Calculated properties

HSE gives the Mg–O complex (Mg_B–O_N) in h-BN (at the measured lattice, charge -1, spin 1/2, about Cs symmetry, nucleus: B with 3 N at 1.48 to 1.51 Å, with the most spin) (remark: in a test radical the isotropic part was over 25% off the all-electron value) an isotropic ¹¹B hyperfine coupling a of 79.6 MHz and an axial ¹¹B hyperfine coupling b (A∥ = a + 2b) of 26.1 MHz.